crystal	space group	system	functional	remark	result
α-Al2O3	R-3c	Hf on Al's site next to a vacancy of Al, charge +2, spin 2, about C1 symmetry, nucleus: O with 3 Al at 1.88 to 1.97 Å, with the most spin	DD-PBE0 on HSE06 geometries	the ground state is unsure	¹⁷O hyperfine coupling (Axx + Ayy + Azz)/3 -14.9 MHz; A_dip(¹⁷O) (A∥ = A_iso + 2A_dip) -32.0 MHz; e²qQ/h for ¹⁷O -14.1 MHz; Voronoi spin population of the atom 0.847 electrons
ZrHfO4	Pc	Sc substitutional on Hf neighboring an Al substitutional on Hf (Sc_Hf–Al_Hf), polar orthorhombic phase, Hf and Zr in alternate (001) planes, charge -1, spin 1/2, about C1 symmetry, nucleus: O with 1 Al at 1.91 Å, 1 Zr at 2.33 Å and 1 Sc at 2.58 Å, with the most spin	HSE06	this charge is never the stable one	¹⁷O hyperfine coupling (Axx + Ayy + Azz)/3 -48.1 MHz; A_dip(¹⁷O) (A∥ = A_iso + 2A_dip) -118 MHz; e²qQ/h for ¹⁷O -12.7 MHz; quadrupolar asymmetry parameter ηQ 0.40; Voronoi spin population of the atom 0.773 electrons; PAW-sphere s spin population of the atom 0.012 electrons
monoclinic ZrO2	-	F substitutional on O neighboring an Al substitutional on Zr (F_O–Al_Zr), charge +1, spin 1/2, on the O site with 3 Zr at a mean 2.09 Å, about C1 symmetry, nucleus: O with 1 Al at 1.98 Å and 3 Zr at 2.15 to 2.34 Å, 2.68 Å from the atom with the most spin	HSE06	a lower, rearranged state exists	¹⁷O hyperfine coupling (Axx + Ayy + Azz)/3 -2.37 MHz; A_dip(¹⁷O) (A∥ = A_iso + 2A_dip) -4.14 MHz; e²qQ/h for ¹⁷O 1.20 MHz; quadrupolar asymmetry parameter ηQ 0.65; Voronoi spin population of the atom 0.021 electrons; local p-channel spin population (PAW-sphere projection) 0.020 electrons
monoclinic HfO2	P21/c	interstitial N neighboring a Ta substitutional on Hf (N_i–Ta_Hf), charge +1, spin 1/2, about C1 symmetry, nucleus: O with 1 Ta at 2.00 Å and 2 Hf at 2.09 to 2.14 Å, 2.93 Å from the atom with the most spin	DD-PBE0 on HSE06 geometries	this charge is never the stable one	¹⁷O hyperfine coupling (Axx + Ayy + Azz)/3 -4.47 MHz; A_dip(¹⁷O) (A∥ = A_iso + 2A_dip) -3.03 MHz; Voronoi spin population of the atom 0.014 electrons
zircon (ZrSiO4)	-	interstitial H neighboring a La substitutional on Zr (H_i–La_Zr), charge -1, spin 1/2, about C1 symmetry, nucleus: O with 1 H at 0.99 Å, 1 Si at 1.68 Å, 1 Zr at 2.36 Å and 1 La at 2.57 Å, 2.36 Å from the atom with the most spin	PBEsol on HSE06 geometries	this charge is never the stable one	¹⁷O hyperfine coupling (Axx + Ayy + Azz)/3 4.95 MHz; A_dip(¹⁷O) (A∥ = A_iso + 2A_dip) -0.68 MHz; Voronoi spin population of the atom 0.022 electrons
B1 MgO	-	Cr substitutional on Mg (Cr_Mg), charge +2, spin 1, about C2h symmetry, nucleus: O with 1 Cr at 1.92 Å and 5 Mg at 2.14 to 2.35 Å, 1.92 Å from the atom with the most spin, mean of 4 alike	PBEsol on HSE06 geometries	-	¹⁷O hyperfine coupling (Axx + Ayy + Azz)/3 0.84 MHz; A_dip(¹⁷O) (A∥ = A_iso + 2A_dip) -3.93 MHz; e²qQ/h for ¹⁷O -2.28 MHz; Voronoi spin population of the atom 0.004 electrons
zircon-type HfSiO4	-	Y substitutional on Hf neighboring an Y substitutional on Hf (Y_Hf–Y_Hf), charge 0, spin 1, about C2h symmetry, nucleus: O with 1 Si at 1.59 Å, 1 Hf at 2.10 Å and 1 Y at 2.36 Å, 2.49 Å from the atom with the most spin, mean of 2 alike	r2SCAN on HSE06 geometries	in a test radical the isotropic part was over 25% off the all-electron value	¹⁷O hyperfine coupling (Axx + Ayy + Azz)/3 -0.93 MHz; A_dip(¹⁷O) (A∥ = A_iso + 2A_dip) -2.66 MHz
rutile TiO2	P42/mnm	Os on Ti's site, charge +3, spin 1/2, about D2h symmetry, nucleus: O with 3 Ti at 1.93 to 2.00 Å, 3.5 Å from the atom with the most spin, mean of 4 alike	PBEsol on HSE06 geometries	-	¹⁷O hyperfine coupling (Axx + Ayy + Azz)/3 -0.04 MHz; A_dip(¹⁷O) (A∥ = A_iso + 2A_dip) -0.91 MHz; Voronoi spin population of the atom 0.004 electrons